{"formula": "LiBaInO3", "sg": "P21/m", "xc": "DFT (r2SCAN)", "effective electron mass in the b direction [m₀]": 0.34, "mn* at 3° to the bc-plane normal [m₀]": 0.38, "electron mass 3° off the c-axis [m₀]": 0.51}